The (101) face of CuAl2Se4 in #121 (14.3 Å film) was studied in HSE06 (remark: doubtful: it includes the strain energy of another functional's geometry), where its surface energy equals 0.59 J/m2.
A Cd_{Ir} center (site 1 of 2) in FeIr3 in #123 (1 in 24) was studied in HSE06, where its density of states within about 0.4 eV of the Fermi level equals 0.662 states/eV per atom, its net spin moment of the cell equals 0.004 μB and its largest spin moment on one atom equals 3.668 μB.
Within PET-MAD-S 1.6 (machine-learned potential), the (111) face of Rb2TaCl6 in #225 (5.7 Å film) is found to have a surface energy of 0.09 J/m2.
The (010) surface of IrPdSi2 in Pmc21 (6.1 Å film) was studied in HSE06 (remark: doubtful), where its work function equals 4.30 eV.
Within WC, the (10-10) surface of Y3RuGa3Ge2 in P-62m (17.9 Å film) is found to have a density of states within about 0.2 eV of the Fermi level of 0.466 states/eV per atom.
A Mn_{Cu} center (next to 6 Cu and 6 Ir) in Ir3PtCu4 in #12 (1 in 16) was studied in vdW-DF2, where its density of states within about 0.4 eV of the Fermi level equals 1.040 states/eV per atom, its spin polarisation near the Fermi level equals 3.73 % and its largest spin moment on one atom equals 3.188 μB.
ordered Ba0.75Sr0.25PtTe in #12 was studied in PET-MAD-S 1.6+D3(BJ) (machine-learned potential), where its formation energy equals -1.27 eV/atom.
A v_{In}⁰ center in CoPdAu2In in #156 (30-atom cell, from the pure elements) was studied in OFR2 (remark: doubtful: it includes the strain energy of another functional's geometry), where its formation energy equals 2.24 eV.
A Mn_{Pt} center in NaPt3O4 in #223 (1 in 12) was studied in r2SCAN, where its lattice constant a equals 5.685 Å, its mean distance from the doped site to its 4 nearest neighbours equals 1.936 Å and its change in volume per atom equals -0.770 %.
Within PBEsol, a K_{La} center (next to 1 Ca, 3 La and 12 Pt) in CaLa3Pt8 in #8 (1 in 9) is found to have a substitution energy of 2.35 eV.
Pt6Cu5Sb in #71 was studied in r²SCAN+SOC (remark: doubtful: it includes the strain energy of another functional's geometry), where its formation energy equals -0.20 eV/atom.
A neutral Hf interstitial in Hf2Mo2C3 in P-1 (35-atom cell, from the pure elements) was studied in r²SCAN+SOC (remark: doubtful: it includes the strain energy of another functional's geometry), where its formation energy equals 6.85 eV.